We ran r2SCAN+rVV10 on polar orthorhombic (Pca21) HfO2 with uncompensated vacancies on 3.12% of the O sites (stress-free, Hf32O62 cell, uniform polarization reversal with the polar and spacer layers swapping roles) (remark: not checked against measurements; another path to the same state is lower) and found that its polarisation switching barrier is 113.8 meV per formula unit.
When substitutional Sn on the Mo site in freestanding 2H-MoTe2 monolayer is calculated with r2SCAN+rVV10 + SOC (remark: such values missed their lab check), the transition level ε(+/0) measured from the VBM is 0.00 eV, the transition level ε(+/0) measured down from the CBM is 1.04 eV, the vacuum-referenced (+1/0) charge transition level is -4.95 eV, the transition level ε(0/-) measured from the VBM is 0.53 eV, the transition level ε(0/-) measured down from the CBM is 0.51 eV and the vacuum-referenced (0/-1) charge transition level is -4.41 eV.
We ran PBEsol on r2SCAN+rVV10 geometries on a free-standing (211) film of 5 cation layers cut from antipolar orthorhombic (Pbca) Hf0.5Zr0.5O2 (indexed on a 10.0 × 5.2 × 5.1 Å cell, Hf and Zr in alternate planes, with 8 H2O taken up on each face per 90 Å² cell) (remark: not checked against measurements) and found that its relative energy ΔE taking the bulk m-phase (P21/c) and isolated H2O at 0 K as zero is -57.6 meV per cation and its energy of the parent bulk crystal relative to the bulk monoclinic (P21/c) phase is 40.9 meV per cation.
We ran PBE0-D3(BJ)//ωB97X-D3(BJ) on gaseous MoCp(OH)2⁻ (triplet, anion of: (cyclopentadienyl)dihydroxomolybdenum) and found that its singlet–triplet electronic energy gap (E_S − E_T) is 0.20 eV.
We ran r2SCAN on GaN (P63mc, #186) (wurtzite structure, in shear on (10-10) along [-12-10], other stresses relaxed) (remark: this method missed its lab check) and found that its ideal shear strength (first maximum of the true stress) is 20.7 GPa and its ideal-strength-to-shear-modulus ratio is 0.183.
We ran r2SCAN+rVV10 on a surface O atom (bonded to 2 Al, and to N of the adsorbate; 2.4 Å below the adsorbate-free surface's top heavy atom) beside intact adsorbed NH on amorphous Al2O3 with 7.2 OH per nm² (coverage 0.90 per nm²) (remark: one small patch, and a learned potential made the glass; the surface is metastable, as it has a lower form; at best metastable, as a reacted form is lower; a bond of the surface opens) and found that its min. O-Al bond distance is 1.82 Å, its longest O–Al bond length is 1.92 Å and its substrate–adsorbate bond distance d(O–N) is 1.50 Å.
When SiCl2N(CH3)2(a) → SiClN(CH3)2(a) + Cl(a) on the Si-terminated (111) face of NiSi2 is calculated with RPBE//rev-vdW-DF2 (remark: not checked against measurements), the reaction energy with each species adsorbed separately is -0.12 eV.
We ran HSE06 (partly with r2SCAN force constants) + T-matrix and Boltzmann transport on Be on Si's site in zinc-blende GeSi (F-43m) (ordered model, charge -2, no free-carrier scattering) (remark: the same calculation in r2SCAN missed its lab check on dopants that give free carriers; the change in the bonds probably reaches beyond the atoms calculated; the real, disordered material conducts heat much less well) and found that its critical defect density n_c for a 10% loss of lattice thermal conductivity (LTC) at room temperature is 3.2e+19 cm^-3 and its critical defect density n_c for a 50% loss of lattice thermal conductivity (LTC) at room temperature is 4e+20 cm^-3.